1. the gas-phase dissociative electron attachment e⁻ + SnMe3(OPh) → SnMe2(OPh) + CH3⁻: ωB97M-V//ωB97X-D3(BJ) (remark: not checked against measurements) 0 K thermochemical threshold energy 2.90 eV
2. gas-phase dissociative ionization e⁻ + CuCl(SMe2) → Cu(SMe2) + Cl⁺ + 2 e⁻: CCSD(T)//ωB97X-D3(BJ) (remark: not checked against measurements) 0 K thermochemical threshold energy 17.98 eV
3. gas-phase dissociative electron attachment e⁻ + ZnMe(tBu) → Zn(tBu)⁻ + CH3: r2SCAN-D4//ωB97X-D3(BJ) (remark: not checked against measurements) 0 K thermochemical threshold energy 1.93 eV
4. the gas-phase dissociative electron attachment e⁻ + SnMe2(SiH3) → SnMe(SiH3) + CH3⁻: B2GP-PLYP-D3(BJ)//ωB97X-D3(BJ) (remark: not checked against measurements) 0 K thermochemical threshold energy 1.78 eV
5. gas-phase EI fragmentation CF2ICF2I + e⁻ → [CF2ICFI]⁺ + F + 2e⁻, parent molecule: tetrafluoro-1,2-diiodoethane: CCSD(T)//ωB97X-D3(BJ) 0 K thermochemical threshold energy 12.90 eV
6. gas-phase dissociative electron attachment e⁻ + Zn(SMe)2 → Zn(SMe)⁻ + SMe: r2SCAN-D4//ωB97X-D3(BJ) (remark: not checked against measurements) 0 K thermochemical threshold energy 1.65 eV
7. gas-phase dissociative ionization e⁻ + Si(nPr)F2 → Si(nPr)F + F⁺ + 2 e⁻: ωB97M-V//ωB97X-D3(BJ) (remark: not checked against measurements) 0 K thermochemical threshold energy 22.46 eV
8. Br⁻ formation from gaseous SbBr2 by electron-induced ion-pair dissociation, leaving SbBr⁺: PBE0-D3(BJ)//ωB97X-D3(BJ) (remark: not checked against measurements) 0 K thermochemical threshold energy 7.72 eV
9. the gas-phase dissociative ionization e⁻ + Sn(OEt) → Sn + OEt⁺ (rearranged) + 2 e⁻: PBE0-D3(BJ)//ωB97X-D3(BJ) (remark: not checked against measurements; an atom's spin-orbit lowering may be too small) 0 K thermochemical threshold energy 9.39 eV
10. Cl⁻ formation from gaseous B(SiH3)Cl2 by electron-induced ion-pair dissociation, leaving B(SiH3)Cl⁺: B2GP-PLYP-D3(BJ)//ωB97X-D3(BJ) (remark: not checked against measurements) 0 K thermochemical threshold energy 8.31 eV
11. gas-phase dissociative electron attachment e⁻ + MePO3H2 → CH3P(O)OH⁻ + OH, parent molecule: methylphosphonic acid: ωB97M-V//ωB97X-D3(BJ) (remark: not checked against measurements) 0 K thermochemical threshold energy 3.26 eV
12. the gas-phase dissociative ionization e⁻ + SiCl2(NCO) → SiCl(NCO)⁺ + Cl + 2 e⁻: r2SCAN-D4//ωB97X-D3(BJ) (remark: not checked against measurements) 0 K thermochemical threshold energy 12.25 eV
13. Br⁻ formation from gaseous FeBr2(CO)2 by electron-induced ion-pair dissociation, leaving FeBr(CO)2⁺: PBE0-D3(BJ)//ωB97X-D3(BJ) (remark: not checked against measurements) 0 K thermochemical threshold energy 7.31 eV
14. the gas-phase ion-pair formation e⁻ + ZnH(NHtBu) → Zn(NHtBu)⁺ + H⁻ + e⁻: B2GP-PLYP-D3(BJ)//ωB97X-D3(BJ) (remark: not checked against measurements) 0 K thermochemical threshold energy 10.20 eV
15. dissociative attachment of a free electron to MoH2F2 (gas phase, products MoH2F⁻ and F): CCSD(T)//ωB97X-D3(BJ) (remark: not checked against measurements; a ground state's spin is unsure) 0 K thermochemical threshold energy 3.86 eV
16. gas-phase dissociative ionization e⁻ + AlMe2(dmp) → AlMe2 + dmp⁺ (rearranged) + 2 e⁻, dmp: 3-dimethylaminopropyl: B2GP-PLYP-D3(BJ)//ωB97X-D3(BJ) (remark: not checked against measurements) 0 K thermochemical threshold energy 9.26 eV
17. the gas-phase ion-pair formation e⁻ + ReO → Re⁺ + O⁻ + e⁻: ωB97M-V//ωB97X-D3(BJ) (remark: not checked against measurements; a ground state's spin is unsure; lacks the spin-orbit correction) 0 K thermochemical threshold energy 11.24 eV
18. the gas-phase dissociative electron attachment e⁻ + MnI3 → MnI2 + I⁻: CCSD(T)//ωB97X-D3(BJ) (remark: not checked against measurements) 0 K thermochemical threshold energy -2.27 eV
19. gas-phase dissociative electron attachment e⁻ + SiMe2I2 → SiMeI2 + CH3⁻: PBE0-D3(BJ)//ωB97X-D3(BJ) (remark: not checked against measurements) 0 K thermochemical threshold energy 3.71 eV
20. gas-phase dissociative electron attachment e⁻ + Zr(OtBu) → Zr⁻ + OtBu: CCSD(T)//ωB97X-D3(BJ) (remark: not checked against measurements; an atom's spin-orbit lowering may be too small) 0 K thermochemical threshold energy 4.81 eV
21. the gas-phase dissociative electron attachment e⁻ + BF(OH)2 → BF(OH) + OH⁻: CCSD(T)//ωB97X-D3(BJ) (remark: not checked against measurements) 0 K thermochemical threshold energy 4.57 eV
22. NH2⁻ formation from gaseous Ge(NH2)2 by electron-induced ion-pair dissociation, leaving Ge(NH2)⁺: r2SCAN-D4//ωB97X-D3(BJ) (remark: not checked against measurements) 0 K thermochemical threshold energy 9.89 eV
23. the gas-phase dissociative ionization e⁻ + C2H5Br → C2H5⁺ + Br + 2 e⁻, parent molecule: bromoethane: r2SCAN-D4//ωB97X-D3(BJ) 0 K thermochemical threshold energy 11.11 eV
24. gas-phase dissociative ionization e⁻ + CuCl(vtms) → CuCl⁺ + SiMe3(vinyl) + 2 e⁻, vtms: vinyltrimethylsilane: ωB97M-V//ωB97X-D3(BJ) (remark: not checked against measurements) 0 K thermochemical threshold energy 11.78 eV